Calculated properties

According to r2SCAN+rVV10, OH on Si(100)(2×1) with a single NH2 and a single H on each dimer, the NH2 groups aligned on one side of the row (molecular adsorption, coverage 0.85 nm⁻²) (remark: a bond of the surface opens) has a d_min(O_ads-Si_surf) of 1.63 Å, a length of the shortest O-H···N H-bond, measured from the adsorbate H atom to the acceptor of 1.74 Å and a largest Δr(O–H) upon adsorption of 0.022 Å. According to r2SCAN+rVV10, O3 on Si0.5Ge0.5(100)-(2×1):H, one H on every dimer atom (molecular adsorption, coverage 0.82 nm⁻²) (remark: one random arrangement of the alloy; at best metastable, as a reacted form is lower in r2SCAN+rVV10; a bond of the surface opens) has a d_min(O_ads-Si_surf) of 1.70 Å and a largest change in oxygen-oxygen bond length on adsorption of 0.224 Å. According to rev-vdW-DF2, H2O adsorbed on Si-terminated tetragonal MoSi2(112) precovered with 12.1 O per nm² (1.24 nm² cell) (remark: the surface itself rearranges; the layer has a lower arrangement that the search missed; may include a further rebuilding of the surface) has a d_min(O–Si), adsorbate O to surface Si of 1.87 Å and a max. O-H bond length (adsorbate) of 1.02 Å. According to rev-vdW-DF2, atomic oxygen adsorbed on NiSi(111) exposing both Ni and Si atoms has a d_min(O–Si), adsorbate O to surface Si of 1.70 Å. According to r2SCAN+rVV10, MeSO3H adsorbed on dried amorphous SiO2, with strained, exposed Si and 1.4 free OH per nm² (molecular adsorption, coverage 0.69 nm⁻²) (remark: one small patch, and a learned potential made the glass; the surface is metastable, as it has a lower form; at best metastable, as a reacted form is lower in r2SCAN+rVV10) has a d_min(O_ads-Si_surf) of 1.81 Å, a shortest H···O hydrogen-bond distance in O-H···O, adsorbate as donor of 1.70 Å, a largest Δr(S–O) upon adsorption of 0.073 Å, a largest Δr(O–H) upon adsorption of 0.038 Å and a largest Δr(S–C) upon adsorption of -0.010 Å. According to rev-vdW-DF2, PO adsorbed on C54-TiSi2(111) with Si termination has a d_min(O–Si), adsorbate O to surface Si of 1.76 Å, a d_min(O–Ti), adsorbate O to surface Ti of 2.26 Å, a d_min(P–Si), adsorbate P to surface Si of 2.34 Å, a d_min(P–Ti), adsorbate P to surface Ti of 2.51 Å and an O–P bond distance in the adsorbate of 1.74 Å. According to rev-vdW-DF2, H2O on SiCl-covered, Si-terminated CoSi2(111) (SiCl coverage 5.4 nm⁻²) (simulation cell of 1.12 nm² in the surface plane) has a d_min(O–Si), adsorbate O to surface Si of 2.01 Å and a max. O-H bond length (adsorbate) of 1.00 Å. At the rev-vdW-DF2 level, COOH adsorbed on the Si-terminated TaSi2(10-12) surface shows a d_min(O–Si), adsorbate O to surface Si of 1.75 Å, a d_min(C–Ta), adsorbate C to surface Ta of 2.23 Å, a max. O-C bond length (adsorbate) of 1.33 Å and an O–H bond distance in the adsorbate of 0.98 Å.